DFT results

## adsorbed NF3 on clean TiN(100), coverage 0.86 per nm², intact
r2SCAN+rVV10 results
remark: this method missed its lab check; the program warned about an electronic state; at best metastable, as a reacted form is lower in r2SCAN+rVV10
adsorption energy (negative if bound): -0.51 eV

## Mo(110), with half a layer of O in threefold hollows (2×1), Ru atom (in O4Ru; bonded to 4 O, and to 2 Mo of the surface) of reacted RuO4 (split into O3Ru (on Mo) and O (on Mo)), coverage 0.89 per nm²
RPBE ΔSCF on r2SCAN+rVV10 geometries results
remark: its lab check passed, but had no case like this; its calibration, in a metal, may not carry over; other products may be lower; less sure for a transition metal in a compound
core-level Ru 3d5/2 binding energy (from the Fermi level, calibrated to one measured line): 280.85 eV

## amorphous In-Ga-O with In:Ga = 2:1, O atom (bonded to 4 In and 1 Ga; 3.07 Å from the defect) at an O vacancy (charge 0; the missing O was bonded to 4 In; nearest metals In at 1.9 Å, In at 2.1 Å, In at 2.2 Å, In at 2.6 Å and In at 3.6 Å)
r²SCAN results
remark: such values missed their lab check; a learned potential made the glass; it may ionize in a larger cell
quadrupole coupling C_Q of ¹⁷O: 0.82 MHz
field-gradient asymmetry η: 0.18

## Ce-doped monoclinic ZrO2 (P21/c) with 6.25% of cation sites substituted, clamped to the polar phase's (111) plane at +3% biaxial strain, in its own lowest orientation, one quasi-random Zr30Ce2O64 cell
r2SCAN+rVV10 results
mean Born effective charge of Ce: 5.60 e
mean Born effective charge of Zr: 5.34 e
mean Born effective charge of O: -2.68 e

## Si(100) 2×1 with both atoms of every dimer bearing one H, etch step (*Si)2(*SiH)SiF + H2O2(g) → (*Si)(*SiH)SiF(OH) + *Si(OH) (H2O2 breaking the Si-Si back bond), 1.18 nm² cell
ωB97M-V//r2SCAN+rVV10 results
remark: not checked against measurements
adsorption energy before reaction (negative if bound): -0.41 eV
reaction energy (from the separated reactants to the product): -4.74 eV

## amorphous Si3N4 surface with 4.3 NH2 nm⁻² and 4.3 NH nm⁻², reaction NH2* + aniline → NHPh* + NH3, 1.16 nm² cell, gas at 10 Pa
transition-state theory on ωB97M-V//r2SCAN+rVV10 results
remark: r2SCAN+rVV10 missed its lab check on sticking probabilities; its edge-sharing tetrahedra may be unusually reactive; one patch of a glass that a learned potential made; the slab has a lower form; with estimated vibrations
log10 of the reverse rate constant in s⁻¹ (250 °C): -5.3
log10 of the reaction probability per collision (250 °C): -16.2

## anatase titania, Cl interstitial
r²SCAN results
remark: this charge state isn't settled
Bader charge of the Cl atom (defect charge +5): 1.75 e

## low-density amorphous structure of InGaZnO4 at 5.53 grams per cubic centimetre, O atom (bonded to 1 In and 2 Ga; 2.81 Å from the defect) at an O vacancy holding one H (charge +1; as H on metal; the missing O was bonded to 1 In, 1 Ga and 1 Zn; nearest metals Ga at 1.7 Å, Zn at 2.0 Å, In at 2.3 Å, Ga at 2.8 Å and Ga at 3.3 Å)
LAK on r2SCAN geometries results
remark: such values missed their lab check; a learned potential made the glass; includes a lasting rearrangement of the glass
quadrupole coupling C_Q of ¹⁷O: 5.77 MHz

## 4H-silicon carbide in P63mc, hexagonal, O interstitial, in its lowest form at each charge
HSE results
remark: not checked against measurements
change in formation energy at a hydrostatic volume change of -1.5% (charge 0): 217 meV
change in formation energy at a hydrostatic volume change of +1.5% (charge 0): -211 meV
change in formation energy at -2% biaxial strain in the (001) plane (charge 0): 82 meV
change in formation energy at +2% biaxial strain in the (001) plane (charge 0): -105 meV
change in formation energy at -1% strain under uniaxial stress along [100] in the most favourable orientation (charge 0): -13 meV
change in formation energy at +1% strain under uniaxial stress along [100] in the most favourable orientation (charge 0): -36 meV

## gaseous SiF, name: fluorosilylidyne radical
PBE0-D3(BJ)//ωB97X-D3(BJ) results
remark: this method's mean absolute error is over its lab check's limit
adiabatic electron affinity: 0.95 eV

## H atom transfer from adsorbed CH2C to the Si-terminated TaSi2(10-12) surface, leaving CHC*
rev-vdW-DF2 results
remark: not checked against measurements
reaction energy (each species adsorbed separately): -0.01 eV

## shorted PbTiO3-based FeCAP (P4mm phase, (001) orientation) with Pd(001) electrodes, 17 cation planes thick, ending in PbO, fcc Pd strained to fit the film, abrupt single-domain model
RPBE on r2SCAN+rVV10 geometries results
remark: not checked against measurements
out-of-plane electric field in the film (negative if it opposes the polarization): -2.2 MV/cm

## amorphous Al2O3 with 7.2 OH per nm², reaction O-H* + CoCp2 → O-Co(C5H5)* + CpH (CoCp2 = bis(cyclopentadienyl)cobalt), 1.11 nm² cell, gas at 10 Pa
transition-state theory on HSE06-D3(BJ)//r2SCAN+rVV10 results
remark: r2SCAN+rVV10 missed its lab check on sticking probabilities; a spin crossing wasn't calculated; its electronic state is in doubt; one patch of a glass that a learned potential made; the slab has a lower form
Arrhenius activation energy of the reaction from the adsorbed state (250 °C): 1.28 eV
log10 of the rate constant of the reaction from the adsorbed state in s⁻¹ (250 °C): 0.3
log10 of the reverse rate constant in s⁻¹ (250 °C): 12.2
log10 of the reaction probability per collision (250 °C): -8.7

## gas-phase dissociation Si(CH2SiMe3)F3⁺ → SiF3⁺ + CH2SiMe3
ωB97M-V//ωB97X-D3(BJ) results
remark: not checked against measurements
dissociation energy at 0 K: 3.87 eV

## isolated Ir(ads) on biaxially strained Cu(111) (ε = −1.5%, compressive)
r2SCAN+rVV10 results
remark: this method missed its lab check on metal adatoms
adsorption energy from the free atom (negative if bound): -4.178 eV

## anatase polymorph of TiO2 with 1 Mg and 2 Sb incorporated substitutionally at Ti sites for every 8 formula units, lowest arrangement found, stress-free, space group P2, the ideal anatase cell's axes a ≤ b, single domain at 0 K and fixed strain
r2SCAN+rVV10 with PBEsol's Born charges and ε∞ results
remark: this method missed its lab check
lowest principal static permittivity: 16.3
middle principal static permittivity: 26.0
highest principal static permittivity: 33.4

## α-PbO2-type (TiO2)_8 cell with 1 Ti → Sn, stress-free
LDA results
remark: the same calculation in r2SCAN+rVV10 missed its lab check; these methods wrongly put other TiO2 phases below rutile; the α-PbO2-type cell's phonons weren't tested
energy relative to the rutile phase: -35.6 meV per formula unit

## a-In–Ga–Zn–O with cation ratio In:Ga:Zn = 1:1:4, In atom (with a share of the trapped electrons; neighbours O at 2.10, 2.11, 2.13 and 2.25 Å; nearest metal Zn at 2.63 Å; 2.04 Å from the defect) at an O vacancy holding one H (charge -1; as H on metal; the missing O was bonded to 1 In and 3 Zn; nearest metals Zn at 1.6 Å, Zn at 1.8 Å, In at 2.0 Å, Zn at 2.1 Å and Zn at 3.5 Å)
r²SCAN results
remark: a learned potential made the glass; it may ionize in a larger cell; metals trap two of the electrons, and in HSE06 such forms are almost never as stable as charge +1
gain of s electrons in the atom's sphere (relative to the same atom without the defect): 0.08

## thermal ALD of MoSi2 on Si-terminated tetragonal MoSi2(112) using MoI4 and then SiH3CH3, doses: 10 Pa for 2 s then 100 Pa for 10 s, with 5 s purges
a mean-field microkinetic model on rev-vdW-DF2 (worse than guessing on published processes) results
remark: this model missed its lab check; growth from the precursor alone may be false; saturation is unsure, as dense layers rebuild the surface; no growth of MoSi2, with solid C favoured; that may be false, as this functional puts deposition too far uphill; not yet steady
net Mo growth per cycle (200 °C): 0.061 atoms/nm²
net Si growth per cycle (200 °C): 0.0094 atoms/nm²

## alpha-quartz silicon dioxide in P3221, trigonal, F replacing O, charge -1, atom: F with 1 Si at 1.72 Å, part of the defect
PBEsol ΔSCF on r2SCAN geometries results
remark: such values missed their lab check, which had only other elements
core-level F 1s binding-energy shift (relative to F on O's site at charge +1): -6.95 eV

## the reaction BN* → B* + N* on Si-terminated NiSi2(111)
harmonic transition-state theory on optB88-vdW//rev-vdW-DF2 results
remark: the same calculation in rev-vdW-DF2 missed its lab check on barriers; the surface itself rearranges; a lower minimum than the products' lies just after the saddle
log10 of the backward rate constant in s⁻¹ (300 °C, per site at unit coverages): 10.2

## H on O's site in a stack of amorphous SiO2 between TiN(001) electrodes with 1.7 more O per nm², 2.0 Å from the electrode's outer plane at interface 1, at a site bonded to 2 Si + 1 Ti, 8.6×10¹³ per cm²
HSE results
remark: one site in one model; another form of the defect shifts it differently; only its sign was checked against measurements
shift of the electron barrier (positive if the effective work function rises): 0.15 eV

## amorphous In-Ga-O with In:Ga = 1:1, In atom (bonded to 6 O at 2.13 to 2.24 Å), defect-free, quenched sample 1
r2SCAN with semicore states results
remark: such values missed their lab check, which had only other elements; a learned potential made the glass
quadrupole coupling C_Q of ¹¹⁵In: -67 MHz

## amorphous HfO2 surface bearing 6.7 OH groups per nm², tetrakis(dimethylamido)hafnium adsorbed on a full inhibitor layer of trimethoxy(propyl)silane (bound by Si(nPr)(OMe)3 + H* → SiC5H13O2* + CH4O; 2.5 per nm²), 1.19 nm² cell
transition-state theory on r2SCAN+rVV10 results
remark: not checked against measurements; one patch of a glass that a learned potential made; with estimated vibrations
log10 of the rate constant of molecular desorption in s⁻¹ (150 °C): 12.2